| crystal | case | method | remark | isotropic component of the phosphorus-31 hyperfine tensor [MHz] | ³¹P anisotropic hyperfine coupling constant b (A∥ = a + 2b) [MHz] |
|---|---|---|---|---|---|
| zincblende GaP | P<sub>Ga</sub>, charge +1, spin 1/2, about C3v symmetry, nucleus: P with 4 P at 2.25 to 2.57 Å, part of the defect, 2.57 Å from the atom with the most spin | HSE | the isotropic part lacks core polarization | 2267 | 28.7 |